DFT results

Calculations on a (010)-oriented surface of orthorhombic Pd2Sn (d_slab = 8.7 Å) with HSE06 yield a D(E) averaged from about 0.2 eV below to about 0.2 eV above EF of 0.355 states/eV per atom.
With LDA, we obtain for the (110) surface of La2NiGa6 (Fm-3m) (6.2 Å film) a D(E) averaged from about 0.2 eV below to about 0.2 eV above EF of 0.697 states/eV per atom.
Calculations on the (10-11) surface of Pd2AuBi4 (R-3m) (7.8 Å film) with mBEEF yield a D(E) averaged from about 0.2 eV below to about 0.2 eV above EF of 0.333 states/eV per atom.
With r2SCAN, we obtain for a (100)-oriented surface of Ba3 Ca1 Sr2 (Cmmm) (d_slab = 6.6 Å) (remark: doubtful) a D(E) averaged from about 0.2 eV below to about 0.2 eV above EF of 1.262 states/eV per atom.
Calculations on a (11-20)-oriented surface of Al1 Ba1 Ga1 (P-6m2) (d_slab = 13.3 Å) with PBEsol+D3(BJ) yield a D(E) averaged from about 0.2 eV below to about 0.2 eV above EF of 0.783 states/eV per atom.
Calculations on the (110) surface of WRu2Si (P4/mmm) (8.1 Å film) with HSEsol+SOC yield a D(E) averaged from about 0.2 eV below to about 0.2 eV above EF of 0.435 states/eV per atom.
With r2SCAN, we obtain for a (100)-oriented surface of Ba4 La1 O5 (I4) (d_slab = 17.1 Å) a D(E) averaged from about 0.2 eV below to about 0.2 eV above EF of 0.240 states/eV per atom.
With LDA+SOC, we obtain for Au1 Ta3 (P4/mmm) a D(E) averaged from about 0.2 eV below to about 0.2 eV above EF of 0.930 states/eV per atom and a Fermi velocity averaged over the Fermi surface of 3.467 10⁵ m/s.
With MGGAC, we obtain for an ultrathin sheet of C1 Nb2 Se2 (R-3m) (2-layer slab) a D(E) averaged from about 0.2 eV below to about 0.2 eV above EF of 0.235 states/eV per atom.
With HISS, we obtain for a (110)-oriented surface of Ca1 Cu1 O2 (Cmmm) (d_slab = 13.5 Å) a D(E) averaged from about 0.2 eV below to about 0.2 eV above EF of 0.163 states/eV per atom.
With mBEEF, we obtain for a (101)-oriented surface of Mn1 Sb2 Sr1 (P4/nmm) (d_slab = 12.2 Å) (remark: not the ground state) a D(E) averaged from about 0.2 eV below to about 0.2 eV above EF of 0.554 states/eV per atom, a spin polarisation of the electronic states near the Fermi level of 14.51 % and a maximum spin magnetic moment on a single atom of 3.517 Bohr magnetons.
With PBEsol, we obtain for a (001)-cut slab of Cr1 Ra1 S2 (with a thickness of about 9 Å, orientation given in the ordered crystal's own axes) a D(E) averaged from about 0.2 eV below to about 0.2 eV above EF of 0.146 states/eV per atom, a spin polarisation of the electronic states near the Fermi level of 63.65 % and a maximum spin magnetic moment on a single atom of 3.232 Bohr magnetons.
Calculations on a (110)-oriented surface of Fe1 Ga5 Ru4 (P4/mmm) (d_slab = 8.4 Å) with HSE06 yield a D(E) averaged from about 0.2 eV below to about 0.2 eV above EF of 0.381 states/eV per atom, a spin polarisation of the electronic states near the Fermi level of -12.96 % and a maximum spin magnetic moment on a single atom of 3.051 Bohr magnetons.
With HSE06, we obtain for Nb1 Pd3 Zn2 (P4/mmm) a D(E) averaged from about 0.2 eV below to about 0.2 eV above EF of 0.302 states/eV per atom.
With LDA, we obtain for a (010)-oriented surface of Ag1 Sn5 (Cmmm) (d_slab = 7.3 Å) (remark: doubtful) a D(E) averaged from about 0.2 eV below to about 0.2 eV above EF of 0.644 states/eV per atom.
Calculations on a (10-10)-cut slab of Ni2 Si1 Zr1 (approximately 10 Å thick, indexed in the ordered unit cell, with Pt on the outermost Ni sites) with HSE06 yield a D(E) averaged from about 0.2 eV below to about 0.2 eV above EF of 0.488 states/eV per atom.